Computed values

Crystal; Space group; Case; Theory; Remark; Result
B1 Ge3 H4 N1 O8; P-1, no. 2; conduction electrons; HSE06 + SOC; -; "maximum power factor per unit relaxation time (PF/τ) at 300 K 2.9 ×10¹⁰ W/(m K² s); maximum power factor per unit relaxation time (PF/τ) at 600 K 7.9 ×10¹⁰ W/(m K² s); maximum power factor per unit relaxation time (PF/τ) at 900 K 14 ×10¹⁰ W/(m K² s)"
Mg3[BPO4(OH)3]2·6H2O; P-1, no. 2; conduction electrons; r2SCAN + SOC; -; "maximum power factor per unit relaxation time (PF/τ) at 300 K 3.0 ×10¹⁰ W/(m K² s); maximum power factor per unit relaxation time (PF/τ) at 600 K 8.3 ×10¹⁰ W/(m K² s); maximum power factor per unit relaxation time (PF/τ) at 900 K 14 ×10¹⁰ W/(m K² s)"
AgNiCo3O8; C2/m; -; r2SCAN+U; has imaginary modes; softest phonon mode frequency (negative if unstable) -110 cm-1
Sr6Sb2AsP; P21/c; at 300 K; r2SCAN+rVV10; -; "cubic force at classical thermal amplitudes (% of harmonic) 19; four-phonon scattering as a percentage of all scattering of heat-carrying phonons 21; percent of lattice heat conduction due to interband phonon tunneling 29"